Calculated properties

Formula; Case; Method; Remark; log10 k_fwd (k_fwd in s⁻¹, adsorbed reactant) at 250 °C
amorphous HfO2 film surface with an areal OH density of 6.7/nm²; "reaction O-H* + Hf(NMe2)4 → O-Hf(NMe2)3* + HNMe2 (Hf(NMe2)4 = tetrakis(dimethylamido)hafnium) at a full inhibitor layer of benzoic acid (bound by PhCOOH + OH* → C7H5O2* + H2O; 5.0 per nm²), less one molecule per cell,, surface cell area 1.19 nm², p = 10 Pa"; transition-state theory on HSE06-D3(BJ)//r2SCAN+rVV10; "not checked against measurements; a higher saddle may lie on the way; a surface atom is drawn up, over an unknown barrier; an unconfirmed saddle; one patch of a glass that a learned potential made; the inhibitors move aside, over an unknown barrier; with estimated vibrations"; -18.7